Formula, Case, Functional, Remark, Result
intermediate complex in the ligand exchange TaF5 + TiCl4 → TaClF4 + TiCl3F in the gas phase, "singlet, with both the reactant and the product bonds", r²SCAN-D4//ωB97X-D3(BJ), not checked against measurements, enthalpy at 298 K with respect to the infinitely separated reactants -47.7 kJ mol⁻¹
reaction MoO2Cl2(g) + 5 SiH3CH3(g) → MoSi2(s) + SiCl2(g) + 2 SiO(g) + 15/2 H2(g) + 5 CH3(g), -, ωB97M-V with measured sublimation enthalpies and rev-vdW-DF2's formation energy of the solid, this method missed its lab check, ΔHr at 298 K 10.19 eV
amorphous Si42C10O64 cell representing H-free SiOC with 9 at.% C, "one Cl2 molecule, lowest-energy site in one cell, centered 3.08 Å from the nearest atom of the pristine glass, shortest contact Cl–O 2.71 Å", rev-vdW-DF2 on r²SCAN+rVV10 geometries, "not checked against measurements; the glass is a bond-switching model; for the intact gas, which may also react with the glass", incorporation energy relative to the isolated gas species (negative if bound) -0.63 eV
an interstitial O2 molecule in amorphous In2O3, "at a site beside a void where it rests at charge 0 as a triplet O2 molecule, with O bonded to In at 2.50 Å, and O bonded to no metal", HSE06 (relaxed in HSE06), "a learned potential made the glass; not checked against measurements, and a related check on crystals missed; one site in one model; includes a lasting rearrangement of the glass", trap depth Ec − Et (2−/0) 0.63 eV; trap depth Ec − Et (2−/−) 0.18 eV
CH3-functionalized a-SiO2 with 4.1 Si-CH3 sites per nm², "C atom (in C3H6O2; bonded to 2 O and C, and to C of the surface) of reacted EtCOOH (turned into C4H9O2 (with CH3 from the slab, on Si)), areal coverage of 0.69 per square nanometer", PBEsol ΔSCF on r²SCAN+rVV10 geometries, "not checked against measurements; one small patch, and a learned potential made the glass; other products may be lower", core-level C 1s binding-energy shift (relative to C bonded to 2 O and C in gaseous EtCOOH) -1.82 eV
amorphous HfO2 with 6.7 OH per 100 Å² of surface, "reaction OH* + SiMe3(NHSiMe3) → hmds* + H2O (SiMe3(NHSiMe3) = hexamethyldisilazane), in-plane cell area 1.19 nm², pressure of the gas 10 Pa", transition-state theory on HSE06-D3(BJ)//r²SCAN+rVV10, r2SCAN+rVV10 missed its lab check on sticking probabilities; one patch of a glass that a learned potential made; with estimated vibrations, log10(k/s⁻¹) from the adsorbed state at 250 °C 0.6
AlN(10-10) with 1 ML NH2 atop surface Al and 1 ML H atop surface N (one per site), "band of the Al-N stretch of NH2 bonded to Al (mixed with the motion of the slab's own bonds; one mode per cell), simulation cell of 0.9 nm²", rev-vdW-DF2, not checked against measurements, "infrared intensity I⊥ (per cell, field perpendicular to the surface plane) 84 km/mol"
gas-phase reaction ZrCpCl3 → ZrCl3 + Cp, -, rev-vdW-DF2//PBE0-D3(BJ), not checked against measurements, ΔH_rxn at 298 K 403.4 kJ mol⁻¹